First-principles data

Q: What does DFT (PBEsol) give for MgNi2O5 [Cmcm] (no spin)?
A: The DOS within ~0.4 eV of E$_{F}$ is 0.734 states/eV per atom and the relative energy E$_{rel}$ (FM-initialized state taken as zero) is 9.57 meV per Ni atom.